Within MS-B86bl, rhombohedral Sc2MoAl3 (space group No. 166) is found to have a DOS near E_F (about ±0.4 eV) of 0.688 states/eV per atom.
monoclinic TaMo4S6Se4 (space group No. 8) was studied in rev-vdW-DF2, where its DOS near E_F (about ±0.4 eV) equals 0.253 states/eV per atom.
Within r²SCAN+SOC, cubic PdZn7 (space group No. 225) is found to have a DOS near E_F (about ±0.4 eV) of 0.235 states/eV per atom.
Within LDA (VWN), rhombohedral Hf2ZnAl3 (space group No. 166) is found to have a DOS near E_F (about ±0.4 eV) of 0.457 states/eV per atom.